Computed values

Hf2Ge (space group I4/mcm, #140)
functional: r2SCAN-L
remark: doubtful: it includes the strain energy of another functional's geometry
formation energy per atom: -0.64 eV atom⁻¹

C15 NbCr2 (space group Fd-3m, #227), Ta atom occupying a Cr lattice site (Ta_Cr), 1 out of 16
functional: PET-OMat-S (machine-learned potential)
ΔE_sub: 0.37 eV

Pt3Sn4 (space group C2/m, #12), (001) surface, 10.8 Å thick layer
functional: r2SCAN+SOC
remark: doubtful: it includes the strain energy of another functional's geometry
γ_surf: 0.85 J/m2

Y16Sc3Al5O36 (space group P1, #1)
functional: DFT-HSE06
remark: doubtful: it includes the strain energy of another functional's geometry
mixing enthalpy with respect to P21/c Y4Al2O9 and P21/c Y4Sc2O9: 14.71 meV/atom